First-principles data

With DFT (r2SCAN), we obtain for Ni$_{4}$Si$_{3}$P$_{9}$ (space group R3, No. 146) a volume of 14.9 Å³/atom.